Computed values

AlCu2InO4 in C2/m was studied in PBEsol, where its calculated direct band gap equals 1.147 eV.
Within GW (G0W0 from PBE), orthorhombic thallium iodide is found to have a calculated direct band gap of 3.030 eV. Experiment gives it a band gap of 2.8 eV.
Within HSE06, PbGeO3 in Pm-3m (+2% uniaxial strain along [001], other dimensions held) is found to have a calculated direct band gap of 2.625 eV.
Within HSE06@PBE, MgCd3O4 in P3m1 (-0.5% uniaxial strain along [0001]) is found to have a calculated direct band gap of 1.450 eV.
anatase titanium dioxide was studied in HSE06, where its calculated direct band gap equals 3.990 eV. In experiments on it, the smallest direct gap is 3.5 eV (anatase).
Within PBE0@PBE, SnO2 (tin dioxide) in #180 (at 6 GPa) is found to have a calculated direct band gap of 4.209 eV. In experiments on SnO2 (rutile, P42/mnm) at ambient pressure, the band gap is 3.7 eV (0 K).
A sheet of ZrHf3S8 was studied in PBE, where its calculated direct band gap equals 1.244 eV.
Within HSE06, Hg3Zn3SeTe5 in #156 is found to have a calculated direct band gap of 0.524 eV.
RbLiSr2Cl6 in #123 (at 3 GPa) was studied in PBE, where its calculated direct band gap equals 4.304 eV.
Within PBEsol0, WMoSTe3 in #156 is found to have a calculated direct band gap of 1.444 eV.
WMoS3Se in #156 (+2% biaxial strain in the (0001) plane) was studied in GFN1-xTB (tight binding), where its calculated direct band gap equals 1.363 eV.
Within PBEsol, Mg2Ge2N3Cl3 in #146 is found to have a calculated direct band gap of 1.843 eV.
Within r²SCAN+rVV10, beta-quartz GeO2 in P6222 is found to have a calculated direct band gap of 3.422 eV. When GeO2 (rutile, P42/mnm) is measured, the band gap is 4.68 eV.
K2GeBr6 in #128 (on the lattice of K2SnBr6) was studied in HSE06@PBE, where its calculated direct band gap equals 2.034 eV.
Within HSE06, YScO3 in P3m1 is found to have a calculated direct band gap of 5.690 eV.
Within HSEsol, a two-dimensional structure of Sb2S3 (antimony trisulfide) is found to have a calculated direct band gap of 1.900 eV.